ωB97M-V//PBE0-D3(BJ) predicts that the gas-phase reaction Mo(NEt2)6 → Mo(NEt2)5 + NEt2 (remark: not checked against measurements; a species has a lower, rearranged form) has a bond dissociation enthalpy at 298 K of 84.4 kJ/mol, a Gibbs energy of reaction at 298 K and 1 bar of 9 kJ/mol, a Gibbs energy of reaction at 500 K and 1 bar of -41 kJ/mol and a Gibbs energy of reaction at 700 K and 1 bar of -90 kJ/mol.

rev-vdW-DF2 predicts that CHCC(O)CHC adsorbed on Ir(211) (remark: this method missed its lab check) has a formation energy (against CH4(g), H2O(g) and H2(g)) of 5.34 eV.